r2SCAN+rVV10 gives a surface O atom (bonded to 2 Al, and to Al of the adsorbate; level with the adsorbate-free surface's top heavy atom) beside the adsorbed product of the step O-AlMe(OiPr)* + H2O → O-Al(OH)(OiPr)* + CH4 (earlier: AlMe2(OiPr) monomer binds at O-H and loses Me as CH4) on hydroxylated α-Al2O3(0001) surface with 15.3 bridging OH groups per nm² (surface coverage 0.73 nm⁻²) (remark: the product may have lower forms) a d_min(O–Al) of 1.80 Å, a distance from O to its farthest bonded Al neighbor of 1.87 Å and an oxygen–aluminum bond distance to the adsorbate of 1.75 Å.
ωB97M-V/C-PCM//B3LYP-D4 predicts that H3PO4-mediated water attack that cleaves the Si–O bond of Si(CH3)2(OH)-OH (a molecular model of a low-κ organosilicate) in aqueous solution (reactants plus 3 explicit H2O, etchant conc. 1 M, direct non-adduct route) (remark: this method missed its lab check; the change with temperature is unreliable) has a log10(k_Eyring/s⁻¹) per bond at 80 °C with 1 mol/L etchant of -1.4 and a log10(k_Eyring/s⁻¹) per bond at 160 °C with 1 mol/L etchant of -0.4.
r2SCAN ΔSCF on r2SCAN+rVV10 geometries predicts that a C atom (bonded to 2 H and 2 C; one of 2 alike) of intact adsorbed BuOH on hydroxylated monoclinic HfO2 (-111) facet with 2.3 terminal OH and 2.3 μ-OH groups per nm² (surface coverage 0.76 nm⁻²) (remark: not checked against measurements) has a core-level C 1s binding-energy shift (relative to C bonded to 2 H and 2 C in gaseous BuOH, a mean over 2 such atoms) of 0.04 eV, an initial-state part of the C 1s shift (relative to C bonded to 2 H and 2 C in gaseous BuOH, a mean over 2 such atoms) of 1.12 eV and a final-state (screening) part of the C 1s shift (relative to C bonded to 2 H and 2 C in gaseous BuOH, a mean over 2 such atoms) of -1.08 eV.
HSE gives an N vacancy close to the SiO2/GaN interface for the two polar orientations of GaN (0.7 Å into the GaN from interface 2, the N face, (000-1), of GaN against SiO2, at a site bonded to 3 Ga + 1 Si, Fermi level at the VBM of GaN, against N2 molecules) (remark: one site in one model; not checked against measurements) a defect formation energy in charge state 0 of 4.36 eV and a defect formation energy in charge state -1 of 7.21 eV.
HSE06 on r2SCAN geometries gives Sn-substituted BP (F-43m, 1.56% Sn occupancy on the B site, 6.7×10²⁰ cm⁻³) (periodically repeated neutral dopants, lattice constants fixed at the undoped r2SCAN values, no SOC) (remark: not checked against measurements) a valence-band shift ΔE_v relative to the undoped crystal, aligned at the host cores of 0.011 eV, a spectral weight retained by the valence band edge of 97 %, a tin character of the valence band edge of 1.9 %, a CBM energy of the doped crystal relative to the pristine CBM, after alignment at the host cores of -0.084 eV, an unfolded spectral weight of the conduction band minimum of 97 % and a Sn character of the CBM of 3.1 %.
PBEsol ΔSCF on r2SCAN geometries predicts that an O atom (bonded to 2 Si at 1.57 to 1.59 Å with an angle of 154°; 2.5 Å from the defect's centre; 3.4 Å into the amorphous SiO2 from the electrode's outer plane) at interstitial O (1.8 Å into the amorphous SiO2 from the electrode's outer plane) in a stack of amorphous SiO2 between TiN(001) electrodes with 1.7 more O per nm² (remark: atoms' shifts narrowly missed their lab check; one small model of the interface) has an O 1s BE shift vs. the same atom without the defect of -0.03 eV, an O 1s binding-energy shift excluding final-state screening, vs. the same atom with no defect of -0.51 eV and a core-hole screening contribution to the O 1s shift with respect to the same atom in the absence of the defect of 0.48 eV.
rev-vdW-DF2//r2SCAN+rVV10 gives the reaction HCl(g) → HCl(surface, split or whole) on germanium (100)-(2×1) with a single hydrogen on each dimer atom, after adsorbing 1.6 HCl per square nanometre (1.28 nm² supercell) (remark: r2SCAN+rVV10 missed its lab check on metals; a rebuilt layer, which a real surface needn't reach) a mean energy of reaction for building up this coverage from zero of -0.64 eV and a mean ΔE_rxn from 0.8 nm⁻² up to this coverage of -0.67 eV.
harmonic transition-state theory on rev-vdW-DF2 predicts that cyclo[C(O)CHCH2CHCHCHCHCH]* → cyclo[C(O)CCH2CHCHCHCHCH]* + H* on Rh(100) (remark: this method missed its lab check on barriers) has a log10(k_f/s⁻¹) at 200 °C of 4.5, a log10(k_f/s⁻¹) at 300 °C of 6.0, a log10(k_f/s⁻¹) at 400 °C of 7.1 and a log10 of the reverse rate constant in s⁻¹ at 300 °C, per site at unit coverages of 8.3.